Calculated properties

amorphous phase of In-Ga-Zn-O with 3:2:1 cation stoichiometry, O atom (neighbours In at 2.13 Å (which has 5 O), In at 2.29 Å (5 O), In at 2.32 Å (6 O), In at 2.33 Å (5 O); 2.4 Å from the defect) at an O vacancy (charge 0; the missing O was bonded to 3 In; nearest metals In at 1.9 Å, In at 1.9 Å, In at 2.5 Å, In at 3.0 Å and Ga at 3.4 Å) by HSE06 on r2SCAN geometries (remark: such values missed their lab check; a learned potential made the glass) -> ¹⁷O quadrupole coupling constant (C_Q) -2.46 MHz, asymmetry parameter η of the electric field gradient tensor 0.45
interstitial H in non-crystalline In-W oxide of metal ratio In:W = 5:1, charge state -1, H forms a hydroxyl on an O with three In neighbours (2.16, 2.19, 2.51 Å), nearest other O 1.96 Å from H by r2SCAN (remark: a learned potential made the glass; this method's wavenumbers just missed their lab check) -> harmonic O–H stretch wavenumber 3525 cm⁻¹, r(O–H) 0.977 Å, QTAIM charge of H 0.62 e
bixbyite In2O3 in Ia-3, Ag on In's site, charge -1, spin 1/2, on the In site with 6 O at a mean 2.19 Å, about C2 symmetry, nucleus: O with 3 In at 2.13 to 2.18 Å and 1 Ag at 2.29 Å, 2.29 Å from the atom with the most spin, mean of 2 alike by r2SCAN on HSE06 geometries -> ¹⁷O nuclear quadrupole coupling e²Qq/h 0.88 MHz, Voronoi spin population of the atom 0.109 electrons
surface step ZrF2* + H* → ZrF* + HF* on ZrSi2(021) (Si termination, cell setting c < a < b) by rev-vdW-DF2 (remark: this method puts whole depositions too far uphill) -> energy change of the surface reaction, each species adsorbed on its own 1.84 eV
cubic Sc2O3 in Ia-3, interstitial Au atom by DD-RSH-CAM (remark: a lower state may be missing; spin-orbit coupling matters here, and is left out; less sure for a partly filled d or f shell; an unsure finite-size correction; a charge may not be stable; the carriers may be the host's own; the host's gap may be too wide; this method missed its lab check) -> E(5+/4+) - E_VBM 1.11 eV, E_CBM - E(5+/4+) 6.16 eV
reaction Ru(Me-amd)2(CO)2* → Ru(CH3NC(CH3)NCH2)(Me-amd)(CO)2* + H* on Ru(0001) precovered with 5.0 O per nm², 1.59 nm² cell, Me-amd: N,N'-dimethylacetamidinate by rev-vdW-DF2 (remark: this method missed its lab check on clean surfaces' barriers) -> activation energy from the adsorbed reactant 0.46 eV, transition-state energy referenced to the vapor-phase reactant -3.37 eV, coverage-induced shift of the transition-state energy from its clean-surface value, both relative to the gas phase 0.94 eV
gas-phase dissociation Pt(MeCp)Me2(NH2) → Pt(MeCp)Me(NH2) + CH3 by r2SCAN-D4//ωB97X-D3(BJ) (remark: not checked against measurements) -> bond dissociation energy (BDE) at 0 K 1.74 eV
wurtzite ZnO in P6_3mc, Sn–Al complex (Sn_Zn–Al_Zn), charge +1, Cs symmetry, local vibrational mode: the 2nd highest of 7 by HSE06 at r2SCAN's lattice (remark: its lab check passed, but had no case like this; the structure may be metastable in r2SCAN) -> ω_harm 720 cm⁻¹
B2 Zr1 in P6/mmm, K diffusion via vacancies, on the Zr sublattice, in a pair with one Zr vacancy by RPBE on r2SCAN geometries (remark: not checked against measurements; activation energies built on it missed their lab check) -> in-plane migration barrier, (001) plane 4.90 eV, upper limit on the migration energy for diffusion in all three dimensions 7.79 eV, energy of the highest solute–vacancy exchange transition state above the lowest-energy solute–vacancy pair 1.67 eV
SiC in F-43m, interstitial Li at the C core of the Lomer edge dislocation, Burgers vector 1/2⟨110⟩, line along ⟨110⟩, glide plane (001), core structure: 5/7 ring, one defect per 12.3 Å of line by dielectric-dependent r2SCAN hybrid on r2SCAN geometries (remark: the same calculation in r2SCAN missed its lab check in Si; the crystal between the cell's cores is strongly sheared) -> defect–dislocation interaction energy at defect charge q = +1, with attraction counted as positive 1.50 eV
ferroelectric Pca2_1 Hf0.5Zr0.5O2(001) film sandwiched between Ti-terminated TiN(111) electrodes under short-circuit conditions, 8 cation planes thick, ordered alloy, rock-salt TiN strained to fit the film, abrupt single-domain model, polarization counted from cubic fluorite, with 1/2 O removed and 1/2 N added for each outermost cation at its top interface, polarized toward the top interface by RPBE on r2SCAN+rVV10 geometries (remark: not checked against measurements; the film became distorted at an interface) -> out-of-plane electric field in the film (negative when opposite to the polarization) -2.4 MV/cm
Cu(iPr-amd) + NH2 → Cu(CH3CH(CH3)NC(CH3)NC(CH3)CH3) + NH3 in the gas phase, iPr-amd: N,N'-diisopropylacetamidinate by transition-state theory with Eckart tunneling on r2SCAN-D4//ωB97X-D3(BJ) (remark: not checked against measurements; in ωB97M-V at 300 °C it's limited by collisions, so only an upper bound; overstated, as the saddle lies below the reactants) -> decadic logarithm of the reaction rate constant in cm³ per molecule per second at 100 °C in the high-pressure limit -9.2, decadic logarithm of the reaction rate constant in cm³ per molecule per second at 200 °C in the high-pressure limit -9.2, decadic logarithm of the reaction rate constant in cm³ per molecule per second at 300 °C in the high-pressure limit -9.1, decadic logarithm of the reaction rate constant in cm³ per molecule per second at 400 °C in the high-pressure limit -9.1
rutile TiO2 in P42/mnm, Ga on Ti's site next to interstitial H, charge -1, spin 1/2, about C1 symmetry, nucleus: Ti with 6 O at 1.86 to 2.05 Å, 2.88 Å from the atom with the most spin by PBEsol on HSE06 geometries (remark: hardly checked against measurements for such a metal; the orbital term is left out, and may be large) -> axial component of the ⁴⁷Ti hyperfine tensor, (A∥ − a_iso)/2 -1.44 MHz
etch reaction of GeH(GeH3)2-GeH3 with N(CH3)4⁺/OH⁻ (germanium cluster model, Ge-Ge bond breaking, aqueous), with 3 extra waters treated explicitly, 1 mol L⁻¹ preassembled etchant, direct pathway involving no adduct by ωB97M-V/SMD//B3LYP-D4 (remark: this method missed its lab check; ωB97M-V's barriers for Ge and SiGe are far above those from measured etch rates) -> gas-phase electronic energy component of the Gibbs free energy of activation at 25 °C 0.2 kJ mol⁻¹, continuum solvation term of the activation Gibbs energy ΔG‡ at 25 °C 54.3 kJ mol⁻¹, zero-point energy contribution to the Gibbs free energy of activation at 25 °C -6.2 kJ mol⁻¹, thermal enthalpy contribution to the Gibbs free energy of activation at 25 °C 0.7 kJ mol⁻¹, entropic contribution (−TΔS‡) to the Gibbs free energy of activation at 25 °C 54.8 kJ mol⁻¹
hafnium replacing one titanium atom 4.6 Å below the C54 TiSi2(131) surface terminated by silicon and titanium, lattice constants ordered a < b < c by rev-vdW-DF2 -> height h of Hf above the top atoms of the bare surface -4.56 Å, Hf off-centering distance 0.03 Å, shortest Hf–Si distance 2.61 Å, shortest Hf–Ti distance 3.20 Å, AIM atomic charge q_Hf 1.15 e, largest atomic displacement in the host lattice 0.10 Å
adsorbate-free zinc-blende ZnS(110) surface, etch step *Zn + *SH + HCl(g) → *Zn-Cl + H2S(g) (HCl turning SH into H2S; once the site has reacted with 1 HCl), periodic surface cell, 1.22 nm² in area by rev-vdW-DF2//r2SCAN+rVV10 (remark: not checked against measurements; a better way to the gas may need less; the product is barely a minimum) -> desorption energy (E_des) of the gas-phase product 0.14 eV